| formula | symmetry | system | method | remark | result |
|---|---|---|---|---|---|
| LaOAt | - | 2D sheet | HSE12 | - | conduction band minimum below the vacuum level 2.02 eV |
| Zr2Ti2CrN5 | R3m | neutral Zr vacancy (site 2 of 2), 40-atom cell | r²SCAN | doubtful | total spin magnetic moment of the cell 10.27 μ_B |
| cubic MnCu2Ga(110) slab | #225 | t_film = 8.3 Å | PBEsol+DMFT | - | maximum dynamically screened moment of a d shell in the paramagnetic state 3.832 μ_B; max. d-shell μ_inst 3.915 μ_B |
| tetragonal CaRh2GaGe(100) slab | #107 | t_film = 8.3 Å | r²SCAN+SOC | - | vacuum work function 4.15 eV |
| rhombohedral Zr3O | #167 | S_O center, 1-in-8 replacement | r²SCAN | - | density of states within about 0.4 eV of the Fermi energy 0.564 states/eV per atom |
| monoclinic CuSn2GaO4(100) slab | #12 | t_film = 5.6 Å | HISS | - | calculated lowest direct bandgap 3.773 eV |
| tetragonal Pt3Ni2Al3 | #99 | - | r²SCAN | - | mean atomic volume 13.7 Å³/atom |
| rhombohedral KRhSe2(11-20) slab | #160 | t_film = 9.6 Å | PBEsol | - | VBM depth below vacuum 3.56 eV |
| trigonal HfNiCuIn | #164 | - | r²SCAN | - | cell parameter a 4.313 Å; c-axis length 7.969 Å |
| orthorhombic In2Al2P3As | #35 | - | r²SCANh | - | calculated max. energy gap near EF 2.075 eV; calculated HOMO-LUMO gap 2.075 eV |
| MnPd2Al4 | C2/m | - | LAK | - | density of states within about 0.4 eV of the Fermi energy 0.309 states/eV per atom; electron spin polarization in an energy window around EF 3.29 %; largest local spin magnetic moment μ_spin 3.735 μ_B |
| hexagonal LuPtSn | #189 | - | PET-OMat-S (machine-learned potential) | - | mean atomic volume 21.2 Å³/atom |